Calculated properties

## Fe6AlIn3Si6 (P1)
DFT-HSE06 results
energy of mixing from Fe3Al2Si3 and Fe3In2Si3 in the P-1 structure: 2.604 meV/atom